Computed values

Calculations on SnGe3Se2S2 in #6 with SCAN (remark: doubtful: it includes the strain energy of another functional's geometry) yield an energy of formation of -0.27 eV per atom. Calculations on Sb3AlAs4 in Pmm2 with PBE yield an energy of formation of -0.01 eV per atom. Calculations on the cesium rubidium oxide CsRbO2 in #47 (superlattice, 2/2 stacking) with PBEsol yield an energy of formation of -1.11 eV per atom. With PBE, we obtain for HfZrCN in #187 (superlattice, 4/4 stacking) an energy of formation of -1.22 eV per atom.